Simulation summary

crystal	symmetry	case	method	remark	result	experiment
hexagonal diamond (carbon)	-	(0001) slab, H-terminated 6.2 Å slab	GGA-PBEsol	-	ionization potential 3.52 eV	-
TiMnGa₂ (110) surface	No. 47	8.8 Å thick	PW91	-	work function 4.41 eV	-
HfSSe	No. 164	point defect Sb_Hf (next to 6 Se), 1 out of 8	PBE+D3(BJ)	-	calculated gap between filled and empty levels 0.000 eV	-
PtPdSi₂ (010) surface	No. 31	5.5 Å thick	r2SCAN meta-GGA	doubtful	density of states within about 0.2 eV of the Fermi level 0.568 states/eV per atom	-
Pt₂Ru₃	No. 139	point defect Pd_Pt, -0.8% equibiaxial strain parallel to (001), Pd doping level 10%	GGA-PBE	-	density of states within about 0.4 eV of the Fermi level 1.114 states/eV per atom	-
HfZrO4	P-4m2	-	HSE06 hybrid DFT	-	calculated band gap 5.97 eV	-
face-centered cubic gold	-	point defect Co_Au, 1 out of 27	vdW-DF	doubtful: it includes the strain energy of another functional's geometry	substitution energy 0.94 eV	-
TaSiC₂	No. 156	point defect Bi_Si (site 3 of 3), 1 out of 9	optB86b-vdW	doubtful: it includes the strain energy of another functional's geometry	substitution energy 3.63 eV	-
beta-anhydrous magnesium chloride	-	-	DFT-LDA	-	mean electron mass 0.36 electron masses	-
Ag	Fm-3m	Hg substituting for Ag, 1 in 27	GGA-PBE	doubtful	substitution energy 0.16 eV	-
Sc₃In₂AlN₆ (100) surface	No. 12	13.5 Å thick	GGA-PBE	-	calculated band gap 1.49 eV	-
NiPt (112̄0) surface	No. 187	6.7 Å thick	r2SCAN meta-GGA	-	work function 4.84 eV	-
YScN₂	No. 156	point defect Zr_Y (site 1 of 3), 1 out of 9	DFT-LDA	-	substitution energy -0.87 eV	-
Pt₃SeS₅	No. 146	freestanding sheet, 2 ML	HSE06 hybrid DFT	-	calculated smallest direct gap 1.400 eV	-
TaMoC₂ (112̄0) surface	No. 187	5.9 Å thick	GGA-PBEsol	-	density of states within about 0.2 eV of the Fermi level 0.686 states/eV per atom	-
AlCu	No. 11	neutral point defect Vac_Al (10-fold site), supercell of 32 atoms, under copper-rich conditions	MACE-MPA-0 (machine-learned potential)	-	defect formation energy 0.56 eV	-
MgHgZnTe₃	No. 156	neutral point defect Vac_Hg, 24-atom host supercell	WC	doubtful	net spin moment of the cell 0.274 μB; largest spin moment on one atom 0.026 μB	-
SiSSe	No. 156	freestanding sheet, 2 ML	r²SCAN+rVV10	-	hole mass (harmonic mean over directions) 0.401 m_e	-
Ca₄Bi₂S	No. 69	-	PBEsol+D3(BJ)	-	volume 29.6 Å³ per atom	-
TiNbC₂	No. 166	-	PET-MAD-S 1.6 (machine-learned potential)	-	volume 10.7 Å³ per atom	-
VMoN2	P-6m2	neutral N interstitial, 32-atom cell, from the pure elements	LAK	doubtful: it includes the strain energy of another functional's geometry	defect formation energy 3.95 eV	-
TaWMo (100) surface	No. 42	6.4 Å thick	GGA-PBE	doubtful: it includes the strain energy of another functional's geometry	surface energy 3.60 J/m²	-
zinc-blende indium monophosphide	No. 216	neutral point defect Inᵢ, supercell of 32 atoms, under phosphorus-rich conditions	r2SCAN meta-GGA	-	defect formation energy 4.97 eV	-
CaMg3H8	Immm	neutral Mg vacancy (site 2 of 2), 24-atom cell	mBJ	-	calculated widest gap near the Fermi level 4.079 eV; calculated gap between filled and empty levels 4.079 eV	-
SnGe	No. 8	-	GGA-PBEsol	-	lattice constant a 7.480 Å; lattice constant b 4.320 Å; lattice constant c 18.01 Å	-
3C-carborundum (110) surface	No. 216	H-terminated 4.6 Å slab	DFT-LDA	-	electron affinity 2.84 eV	-
S (elemental sulfur)	No. 65	(001) slab, 10.3 Å thick	GGA-PBE	-	work function 5.98 eV	S (Fddd): work function = 5.4 eV
diamond cubic elemental silicon	-	-	HSE06@PBE	-	calculated smallest direct gap 3.299 eV	smallest direct gap = 3.48 eV
Ta₂NbC₃ (101̄1) surface	No. 189	10.0 Å thick	GGA-PBEsol	-	density of states within about 0.2 eV of the Fermi level 0.385 states/eV per atom	-
A15 Ti₃Ir	No. 223	point defect Pt_Ir, 1 out of 8	PET-OMat-S (machine-learned potential)	-	substitution energy -0.26 eV	-
SnGeSe2	P21/m	-	rev-vdW-DF2	-	hole mass (harmonic mean over directions) 0.242 m_e	-
InAuSb₂	No. 156	-	r2SCAN meta-GGA	-	density of states within about 0.4 eV of the Fermi level 0.555 states/eV per atom	-